Computed values

GGA-PBEsol predicts that Sc4SiSe3 in No. 139 (under uniaxial strain of -2% in the [100] direction) has a density of states within about 0.2 eV of the Fermi level of 0.393 states/eV per atom, an energy relative to the unstrained cell of 5.545 meV/atom and a uniaxial stress, positive in tension of -4.743 GPa. r2SCAN+rVV10 predicts that MnAg2AuS4 in No. 121 (under biaxial strain of +1% in the (001) plane, other dimensions fixed) has a density of states within about 0.2 eV of the Fermi level of 0.498 states/eV per atom, a spin polarisation near the Fermi level of 48.50 %, a largest spin moment on one atom of 3.086 μB, an energy relative to the unstrained cell of 2.004 meV/atom and a mean in-plane stress, positive in tension of 1.427 GPa. r2SCAN+D3(BJ) predicts that TaV2S5Se in No. 156 (remark: doubtful: the cells may be in different spin or electronic states, so their differences needn't come from the stated change) has a density of states within about 0.2 eV of the Fermi level of 0.285 states/eV per atom. MS-PBEl gives RuRh2Al3 in P4/mmm a density of states within about 0.2 eV of the Fermi level of 0.256 states/eV per atom. HSE gives NiAs-type PtSn (biaxially strained by +0.8% in the (11-20) plane) a density of states within about 0.2 eV of the Fermi level of 0.302 states/eV per atom, a mean Fermi velocity of 12.47 10⁵ m/s, an energy relative to the unstrained cell of 1.466 meV/atom and a mean in-plane stress, positive in tension of 1.400 GPa. optB88-vdW predicts that AuAsTe4 in No. 12 (pressure: 4.5 GPa) has a density of states within about 0.2 eV of the Fermi level of 0.473 states/eV per atom. GGA-PBEsol gives D019 MoCo3 in No. 194 a density of states within about 0.2 eV of the Fermi level of 0.824 states/eV per atom, a spin polarisation near the Fermi level of -1.16 % and a largest spin moment on one atom of 0.311 μB. GGA-PBEsol gives CaPd2Pt2Ag in No. 44 a density of states within about 0.2 eV of the Fermi level of 0.592 states/eV per atom, a shear modulus (Hill average) of 63.12 GPa, a Young's modulus (Hill average) of 166.1 GPa, a Poisson's ratio (Hill average) of 0.316, a longitudinal speed of sound in a polycrystal of 4.418 km/s and a transverse speed of sound in a polycrystal of 2.292 km/s.